First-principles data

(C2H6)(CH4)(HCl)2(PCl2F) (P1), (010) surface plane by r2SCAN+rVV10 -> surface energy 0.06 J/m^2
La14Ti12O45 (lanthanum titanium oxide) (P1), (010) surface plane by DFT-r2SCAN -> surface energy 1.22 J/m^2
SOF2 (thionyl difluoride) (P2_1/c), (11-1) surface plane by r2SCAN+rVV10 -> surface energy 0.14 J/m^2
intermetallic Ag3In8Ga(111) surface (Pm-3m) by DFT-r2SCAN -> surface energy 0.56 J/m^2
α-bismuth orthoniobate(010) surface by DFT-r2SCAN -> surface energy 0.68 J/m^2
α-Ti2Be17(10-11) surface by DFT-r2SCAN -> surface energy 2.71 J/m^2
2H-LiNbS2 (P63/mmc), (0001) surface by DFT-r2SCAN (remark: may be polar) -> surface energy 1.30 J/m^2
TlIn2I3 (thallium indium iodide) (P-3m1), (02-21) surface plane by r2SCAN+rVV10 -> surface energy 0.27 J/m^2
ZnAlPSe(11-20) surface (R3m) by DFT-r2SCAN -> surface energy 0.72 J/m^2
Bi2Ti2O7 (bismuth pyrotitanate) (Ima2), (100) surface plane by DFT-r2SCAN -> surface energy 0.92 J/m^2
HfPd2Au3 (C2/m), (001) surface by DFT-r2SCAN -> surface energy 1.42 J/m^2
intermetallic ScRh2Ga9(114) surface (I4/m) by DFT-r2SCAN -> surface energy 0.85 J/m^2
L12 Mg3In(100) surface (Pm-3m) by DFT-r2SCAN -> surface energy 0.80 J/m^2
intermetallic Ti2Ni(110) surface (Fd-3m) by DFT-r2SCAN -> surface energy 2.18 J/m^2
Na2Ga3N3H2 (R3m), (11-20) surface by DFT-r2SCAN -> surface energy 1.35 J/m^2
intermetallic Sr2Rh(110) surface (I4/mcm) by DFT-r2SCAN -> surface energy 0.45 J/m^2
Ir8Pt8BeSi7 (iridium platinum beryllium silicide) (F-43m), (210) surface plane by DFT-r2SCAN -> surface energy 2.30 J/m^2
(BF3)(PF3) (P1), (01-1) surface plane by r2SCAN+rVV10 -> surface energy 0.10 J/m^2
ordered CsSn0.5Ge0.5(001) surface (I-4c2) by DFT-r2SCAN -> surface energy 0.25 J/m^2
Ba13La2Ti16O48 (barium lanthanum titanium oxide) (R3m), (10-14) surface plane by DFT-r2SCAN -> surface energy 1.32 J/m^2
Bi2Te3 (dibismuth tritelluride) (P-3m1), (0001) surface plane by r2SCAN+rVV10 -> surface energy 0.14 J/m^2
CuAl2Si2As5(30-1) surface (C2) by DFT-r2SCAN -> surface energy 0.84 J/m^2
Ba2ZnAs2 (barium zinc arsenide) (Ibam), (310) surface plane by DFT-r2SCAN -> surface energy 0.49 J/m^2
rhombohedral trinickel carbide(01-12) surface, ISPIN = 1 by DFT-r2SCAN -> surface energy 2.00 J/m^2